formula  system  functional  remark  result
In-Zn-O in the amorphous phase (In:Zn at. ratio 1:3)  O atom (bonded to 2 In and 2 Zn; 3.14 Å from the defect) at an O vacancy holding two H (charge +2; as one H on metal and a hydroxyl; the missing O was bonded to 3 In and 1 Zn; nearest metals Zn at 1.7 Å, In at 2.0 Å, In at 2.6 Å, In at 3.0 Å and In at 3.6 Å)  r2SCAN  such values missed their lab check; a learned potential made the glass  ¹⁷O quadrupole coupling C_Q (eQV_zz/h) 2.63 MHz; EFG tensor asymmetry 0.41
amorphous Ga-Zn oxide (Ga:Zn = 1:1)  O atom (bonded to 2 Ga and 1 Zn; 3.38 Å from the defect) at an O vacancy holding one H (charge -1; as H on metal; the missing O was bonded to 1 Ga and 2 Zn; nearest metals Zn at 1.5 Å, Zn at 2.1 Å, Ga at 2.7 Å, Ga at 2.9 Å and Ga at 3.4 Å)  LAK on r2SCAN geometries  such values missed their lab check; a learned potential made the glass; metals trap two of the electrons  ¹⁷O quadrupole coupling C_Q (eQV_zz/h) 4.58 MHz
Ga-Zn-O in the amorphous phase (Ga:Zn at. ratio 5:1)  O atom (bonded to 2 Ga and 1 Zn; 2.42 Å from the defect) (the lower in coupling of 2 such) at interstitial H (charge -1; as a hydroxyl; nearest metals Ga at 2.5 Å, Zn at 2.6 Å, Ga at 2.7 Å, Zn at 2.8 Å and Ga at 3.0 Å)  HSE06 on r2SCAN geometries  such values missed their lab check; a learned potential made the glass; metals trap two of the electrons  ¹⁷O quadrupole coupling C_Q (eQV_zz/h) 4.71 MHz
amorphous In-Ga oxide (In:Ga = 3:1)  O atom (bonded to 3 In; 2.56 Å from the defect) at interstitial H (charge -1; as H on metal; nearest metals In at 1.8 Å, In at 1.9 Å, In at 3.0 Å, In at 3.1 Å and In at 3.1 Å)  LAK on r2SCAN geometries  such values missed their lab check; a learned potential made the glass; usually not the lowest form at this charge  ¹⁷O quadrupole coupling C_Q (eQV_zz/h) 2.53 MHz
a-In–Ga–Zn–O with cation ratio In:Ga:Zn = 5:1:6  O atom (bonded to 3 In and 1 Zn at 2.08 to 2.40 Å), melt-quench model no. 7, without defects  LAK on r2SCAN geometries  such values missed their lab check; a learned potential made the glass  ¹⁷O quadrupole coupling C_Q (eQV_zz/h) 3.38 MHz
Ga-Zn-O in the amorphous phase (Ga:Zn at. ratio 1:5)  O atom (of a hydroxyl; neighbours Ga at 1.93 Å (which has 4 O), Zn at 2.13 Å (4 O), Zn at 2.19 Å (4 O); H at 0.993 Å; 0.99 Å from the defect) at interstitial H (charge +1; as a hydroxyl; nearest metals Zn at 2.4 Å, Ga at 2.5 Å, Zn at 2.6 Å, Ga at 2.6 Å and Zn at 2.8 Å)  r2SCAN  such values missed their lab check; a learned potential made the glass  ¹⁷O quadrupole coupling C_Q (eQV_zz/h) -4.45 MHz; EFG tensor asymmetry 0.61
a-In–Ga–Zn–O with cation ratio In:Ga:Zn = 3:1:1  O atom (bonded to 4 In; 3.35 Å from the defect) at interstitial H (charge -1; as a hydroxyl; nearest metals Zn at 2.6 Å, In at 2.9 Å, In at 2.9 Å, Ga at 3.0 Å and In at 3.1 Å)  r2SCAN  such values missed their lab check; a learned potential made the glass; it may ionize in a larger cell; metals trap two of the electrons, and in HSE06 such forms are almost never as stable as charge +1  ¹⁷O quadrupole coupling C_Q (eQV_zz/h) 2.14 MHz; EFG tensor asymmetry 0.86
Ga-Zn-O in the amorphous phase (Ga:Zn at. ratio 2:1)  O atom (of a hydroxyl; neighbours Zn at 2.03 Å (which has 4 O), Ga at 2.04 Å (5 O), Zn at 2.15 Å (4 O); H at 0.970 Å; 0.97 Å from the defect) at interstitial H (charge -1; as a hydroxyl; nearest metals Ga at 2.4 Å, Zn at 2.4 Å, Zn at 2.5 Å, Ga at 3.0 Å and Ga at 3.4 Å)  r2SCAN  such values missed their lab check; a learned potential made the glass; metals trap two of the electrons; includes a lasting rearrangement of the glass  ¹⁷O quadrupole coupling C_Q (eQV_zz/h) -5.58 MHz; EFG tensor asymmetry 0.62
a-In–Ga–Zn–O with cation ratio In:Ga:Zn = 2:3:1  O atom (bonded to 1 In and 2 Ga; 3.68 Å from the defect) at interstitial H (charge +1; as a hydroxyl; nearest metals Ga at 2.4 Å, Ga at 2.5 Å, Ga at 3.2 Å, Ga at 3.2 Å and In at 3.5 Å)  r2SCAN  such values missed their lab check; a learned potential made the glass; includes a lasting rearrangement of the glass  ¹⁷O quadrupole coupling C_Q (eQV_zz/h) 4.34 MHz; EFG tensor asymmetry 0.85
In-Ga-O in the amorphous phase (In:Ga at. ratio 1:1)  O atom (neighbours Ga at 1.85 Å (which has 4 O), In at 2.15 Å (5 O), In at 2.22 Å (6 O), In at 2.23 Å (5 O); 1.47 Å from the defect) at an O vacancy (charge +2; the missing O was bonded to 3 In and 1 Ga; nearest metals In at 2.0 Å, In at 2.1 Å, Ga at 2.3 Å, In at 2.5 Å and Ga at 3.3 Å)  HSE06 on r2SCAN geometries  such values missed their lab check; a learned potential made the glass  ¹⁷O quadrupole coupling C_Q (eQV_zz/h) 1.60 MHz; EFG tensor asymmetry 0.45
amorphous In-Ga-Zn oxide (In:Ga:Zn = 1:3:6)  O atom (bonded to 2 Ga and 2 Zn; 2.83 Å from the defect) at an O vacancy (charge +2; the missing O was bonded to 1 Ga and 2 Zn; nearest metals Zn at 2.3 Å, Zn at 2.4 Å, Zn at 2.9 Å, Ga at 3.0 Å and Ga at 3.1 Å)  LAK on r2SCAN geometries  such values missed their lab check; a learned potential made the glass; includes a lasting rearrangement of the glass; the sign means little, as η is near 1  ¹⁷O quadrupole coupling C_Q (eQV_zz/h) 4.45 MHz
In-Ga-O in the amorphous phase (In:Ga at. ratio 2:1)  O atom (bonded to 3 In and 1 Ga; 2.66 Å from the defect) at interstitial H (charge -1; as H on metal; nearest metals Ga at 1.6 Å, In at 2.5 Å, In at 2.8 Å, In at 3.0 Å and Ga at 3.2 Å)  HSE06 on r2SCAN geometries  such values missed their lab check; a learned potential made the glass; usually not the lowest form at this charge  ¹⁷O quadrupole coupling C_Q (eQV_zz/h) 2.14 MHz
amorphous In-Ga-Zn oxide (In:Ga:Zn = 2:1:2)  O atom (bonded to 1 In and 2 Zn; to 1 In, 1 Ga and 2 Zn without the defect; 3.25 Å from the defect) at an O vacancy (charge 0; the missing O was bonded to 1 Ga and 3 Zn; nearest metals Zn at 1.2 Å, Ga at 1.9 Å, Zn at 2.3 Å, Zn at 2.6 Å and Zn at 3.6 Å)  r2SCAN  such values missed their lab check; a learned potential made the glass  ¹⁷O quadrupole coupling C_Q (eQV_zz/h) -2.55 MHz; EFG tensor asymmetry 0.63
amorphous In-Ga-Zn oxide (In:Ga:Zn = 2:1:3)  O atom (bonded to 2 In, 1 Ga and 1 Zn; 3.24 Å from the defect) at interstitial H (charge -1; as a hydroxyl; nearest metals Zn at 2.4 Å, Ga at 2.5 Å, Ga at 2.5 Å, Ga at 2.6 Å and Zn at 3.3 Å)  LAK on r2SCAN geometries  such values missed their lab check; a learned potential made the glass; metals trap two of the electrons, and in HSE06 such forms are almost never as stable as charge +1; includes a lasting rearrangement of the glass  ¹⁷O quadrupole coupling C_Q (eQV_zz/h) -4.10 MHz
amorphous Ga-Zn oxide (Ga:Zn = 1:2)  O atom (bonded to 2 Ga and 1 Zn at 1.84 to 2.02 Å), defect-free, quenched sample 7  r2SCAN with semicore states  such values missed their lab check; a learned potential made the glass  ¹⁷O quadrupole coupling C_Q (eQV_zz/h) 4.64 MHz
amorphous In-Ga-Zn oxide (In:Ga:Zn = 1:1:2)  O atom (bonded to 1 Ga and 2 Zn; 3.14 Å from the defect) (the higher in coupling of 2 such) at an O vacancy (charge 0; the missing O was bonded to 1 Ga and 3 Zn; nearest metals Ga at 1.4 Å, Zn at 1.7 Å, Zn at 1.7 Å, Zn at 2.3 Å and Zn at 3.3 Å)  LAK on r2SCAN geometries  such values missed their lab check; a learned potential made the glass  ¹⁷O quadrupole coupling C_Q (eQV_zz/h) 5.16 MHz